Calculated properties

With r²SCAN+rVV10, we obtain for C<sub>8</sub>H<sub>16</sub>MnN<sub>8</sub>O<sub>6</sub> in P2<sub>1</sub>/c a Curie Weiss temperature of -0.49 K. With r²SCAN shifted to the HSE06 gap, we obtain for SmOF in R-3m a refractive index at long wavelengths of 1.80, an electronic permittivity of 3.24, a refractive index at 589 nm of 1.82, a birefringence at long wavelengths of 0.029, a birefringence at 589 nm of 0.031 and a Abbe number of 56. Experimentally, SmOF (phase not stated) has a refractive index of 1.82 (at 589 nm).